{"formula": "Fr2S3Si", "sg": "No. 12", "xc": "r2SCAN+rVV10 shifted to the HSE06 gap", "index of refraction for b-polarized light (589 nm)": 1.93, "refractive index at 589 nm for light polarized at 24° to a": 2.01, "refractive index n for 589 nm light polarised at 59° to the c axis": 2.03}
{"formula": "C6H6IN", "sg": "No. 145", "xc": "r2SCAN+rVV10 shifted to the HSE06 gap", "refractive index at 589 nm (E ⊥ c)": 2.01, "refractive index along the c axis at 589 nm": 1.83}
{"formula": "Na6CuCl8", "sg": "I4/mmm", "xc": "r2SCAN shifted to the HSE06 gap", "refractive index at 589 nm (E ⊥ c)": 1.62, "refractive index along the c axis at 589 nm": 1.65}
{"formula": "CsLu5Se8", "sg": "C2/m", "xc": "r2SCAN+rVV10 shifted to the HSE06 gap", "refractive index n for 589 nm light polarised at 13° to the c axis": 2.55, "refractive index at 589 nm for light polarized at 27° to a": 2.63, "index of refraction for b-polarized light (589 nm)": 2.69}
{"formula": "Ho(C2O4)F·4H2O", "sg": "No. 15", "xc": "r2SCAN+rVV10 shifted to the HSE06 gap", "refractive index n for 589 nm light polarised at 30° to the c axis": 1.46, "index of refraction for b-polarized light (589 nm)": 1.53, "refractive index at 589 nm for light polarized at 12° to a": 1.55}
{"formula": "FeLi3O5Rh", "sg": "No. 2", "xc": "r2SCAN+U shifted to the HSE06 gap", "n (λ = 589 nm, E at 39° to b)": 1.67, "refractive index at 589 nm for light polarized at 39° to a": 2.24, "refractive index n for 589 nm light polarised at 44° to the c axis": 2.44}
{"formula": "CuF2O2Sr2", "sg": "No. 139", "xc": "r2SCAN shifted to the HSE06 gap", "refractive index at 589 nm (E ⊥ c)": 2.12, "refractive index along the c axis at 589 nm": 1.68}
{"formula": "Tl3LaSm2Te6", "sg": "C2/m", "xc": "r2SCAN+rVV10 shifted to the HSE06 gap", "index of refraction for b-polarized light (589 nm)": 3.39, "refractive index at 589 nm for light polarized at 5° to a": 3.39, "n (λ = 589 nm, E nearly ⊥ ab)": 3.41}
{"formula": "LaO11Ta3Zr", "sg": "No. 5", "xc": "r2SCAN shifted to the HSE06 gap", "index of refraction for b-polarized light (589 nm)": 2.12, "refractive index along the a axis at 589 nm": 2.13, "refractive index along the c axis at 589 nm": 2.14}
{"formula": "double perovskite La2LiO6Sb", "xc": "r2SCAN shifted to the HSE06 gap", "refractive index n for 589 nm light polarised at 24° to the c axis": 1.99, "index of refraction for b-polarized light (589 nm)": 2.01, "refractive index at 589 nm for light polarized at 11° to a": 2.02}
{"formula": "CdO6TiU", "sg": "No. 163", "xc": "r2SCAN shifted to the HSE06 gap", "refractive index at 589 nm (E ⊥ c)": 2.34, "refractive index along the c axis at 589 nm": 2.06}
{"formula": "EuGe2LaO7", "sg": "No. 5", "xc": "r2SCAN shifted to the HSE06 gap", "refractive index n for 589 nm light polarised at 11° to the c axis": 1.73, "index of refraction for b-polarized light (589 nm)": 1.78, "refractive index at 589 nm for light polarized at 23° to a": 1.78}